Calculated properties

Formula & System & Method & Remark & ²⁹Si Fermi contact term [MHz] & Axial spin-dipolar term b of the ²⁹Si A-tensor (A∥ = a$_{iso}$ + 2b) [MHz] \\
\hline
Si & Al–Cr defect pair ($\mathrm{Al_{Si}}$–$\mathrm{Cr_{i}}$), charge 0, spin 5/2, about C3v symmetry, nucleus: Si with 4 Si at 2.32 to 2.36 Å, 4.83 Å from the atom with the most spin, mean of 3 alike & DD-PBE0 on HSE06 geometries & the isotropic part lacks core polarization & -5.72 & -0.40 \\